* a 4-atom Cu cluster on bare GaAs(110), lowest form found, unreacted with the surface: HSE06+D3(BJ)//r²SCAN+rVV10 (remark: the same calculation in r2SCAN+rVV10 missed its lab check; an atom lies within the surface; includes a change of depth between the clusters; rests on an intact structure that is metastable against reacting with the surface) fragmentation energy into adsorbed clusters of 2 and 2 atoms 0.41 eV